Computed values

With r²SCAN, we obtain for a Sb-on-Si substitution (next to 4 Hf and 4 Si) in HfSi₂ (hafnium disilicide) (space group C2/c, no. 15) (1 in every 20 substituted) a lattice parameter a of 3.688 Å, a lattice parameter b of 14.69 Å, a lattice constant c of 3.661 Å, an avg. dopant–NN distance (8 neighbors) of 2.795 Å and a ΔV/V (per-atom volumes) of 2.096 %. Calculations on the (010) surface of Tl2HgSe2 (space group Pbam) (11.4 Å film) with HSE yield an ionization potential of 5.5 eV.